First-principles data

Within r2SCAN+U, LuVO₃ perovskite is found to have a density ρ of 8.31 g/cm³ and an energy above the convex hull of competing phases of -21 meV atom⁻¹.

Within r2SCANh, SrGa₄O₇ in #176 is found to have a magnetization M of 0.00 Bohr magnetons per atom.

Within r2SCAN+U, CsCeCl₃ in #62 is found to have a magnetization M of 0.40 Bohr magnetons per atom.

GaMoTe₂ in #58 was studied in r2SCAN+rVV10, where its magnetization M equals 0.00 Bohr magnetons per atom.